4H-SiC (space group P6₃mc) in which Ga replaces 2.78% of the C atoms (1.3×10²¹ cm⁻³), periodic array of neutral dopants, site beside 4 Si (hexagonal), at the undoped r2SCAN lattice, site symmetry 3m, no spin-orbit coupling / HSE06 on r2SCAN geometries (remark: not checked against measurements; another form is close in energy, and other methods may prefer it; the valence band edge is ill-defined) / computed mean energy of the third-lowest majority-spin impurity band in the gap (above the valence band edge) 1.09 eV / computed bottom of the third-lowest majority-spin impurity band in the gap (above the valence band edge) 1.03 eV / computed top of the third-lowest majority-spin impurity band in the gap (above the valence band edge) 1.29 eV / filling of the third-lowest majority-spin impurity band in the gap 100 % / share on Ga of the third-lowest majority-spin impurity band in the gap 30 % / share on Ga's neighbors of the third-lowest majority-spin impurity band in the gap 24 %